DFT results

Pd7AuNi4Zn4 (Fd-3m), far pair
functional: DFT (PBEsol)
shortest Au···Au pair distance d_min: 5.165 angstrom

Mg3NiO4 (Cmmm)
functional: SCAN
remark: doubtful: it includes the strain energy of another functional's geometry
ΔHf: -2.66 eV/atom

ZrTiO4 (Pmc2_1)
functional: r2SCAN meta-GGA
average bond length from Zr to its 6 closest atoms: 2.092 angstrom

tetragonal Sr2CoMoO6
functional: DFT-LDA
magnetic moment: 0.30 μ_B/atom

NaFeP (P4/nmm)
functional: HSE06 hybrid DFT
electronic DOS in a window of about ±0.2 eV centered on the Fermi energy: 0.235 states/eV per atom

CaRhSi(100) (P4/nmm), t_film = 8.2 Å
functional: mBEEF
remark: doubtful: it includes the strain energy of another functional's geometry
surface formation energy: 1.18 J/m2

TiRuNiAl (F-43m), neutral Ti-on-Ni antisite, 32-atom cell
functional: DFT (PBEsol)
electronic DOS in a window of about ±0.4 eV centered on the Fermi energy: 0.654 states/eV per atom

Ag2Hg6BiSbO12 (R-3)
functional: SevenNet-l3i5+D3(BJ) (machine-learned potential)
incompressibility: 54 GPa

Y8Ge3TeSe4 (R-3m), neutral B interstitial, 32-atom cell
functional: r2SCAN meta-GGA
electronic DOS in a window of about ±0.4 eV centered on the Fermi energy: 0.269 states/eV per atom

MgRh4ZnGa2 (P4/mmm)
functional: r2SCAN meta-GGA
unit-cell edge length a: 4.257 angstrom
lattice parameter c: 6.027 angstrom
density ρ: 9.742 g/cm3
average nearest-neighbor distance: 2.599 angstrom
average bond length from Mg to its 8 closest atoms: 2.626 angstrom

Li2IrCl6 (R-3), two-dimensional structure, 2 ML
functional: r²SCAN+rVV10
work function: 7.16 eV

PtPd2Cu9 (P4/mmm), neutral V_Cu center (site 1 of 4), relative to the pure elements, supercell of 48 atoms
functional: PET-OMat-S (machine-learned potential)
E_f: 1.28 eV